Within rSCAN, Cs2NaInCl4 (space group P2/m) (remark: doubtful: it includes the strain energy of another functional's geometry) is found to have a formation energy of -1.79 eV per atom.